Computed values

Q: What does r²SCAN give for Li<sub>3</sub>DyS<sub>3</sub> (Pm) (remark: 4f moments left out)?
A: The net spin moment is 0.0 μ_B/atom.

Q: What does r²SCAN give for GdZr<sub>2</sub>B<sub>6</sub> (P6<sub>3</sub>/mmc)?
A: The net spin moment is 0.8 μ_B/atom.

Task: estimate the HSE result for Cu<sub>6</sub>TaNbS<sub>8</sub> (P-4m2).
Answer: net spin moment 0.0 μ_B/atom

Task: estimate the GGA-PBE result for SrPtAl<sub>2</sub> (Cmcm).
Answer: net spin moment 0.0 μ_B/atom

Q: What does r²SCAN+rVV10 give for Sr[B(OH)4]2 (P4/nnc)?
A: The net spin moment is 0.0 μ_B/atom.

Task: estimate the r²SCAN result for aluminum monoxycarbide (Al<sub>2</sub>CO) (P-6m2).
Answer: net spin moment 0.0 μ_B/atom

Q: What does r²SCAN+rVV10 give for Na2MgNi6O14 (C2)?
A: The net spin moment is 0.0 μ_B/atom.

Q: What does r²SCAN give for TbHf<sub>3</sub>Ni<sub>4</sub> (Pmm2) (remark: 4f moments left out)?
A: The net spin moment is 0.0 μ_B/atom.